Calculated properties

Task: estimate the r2SCAN+rVV10 result for Hf4Nb4TlSi8Sb4Te4 (Cmmm).
Answer: G 46 GPa and E 114 GPa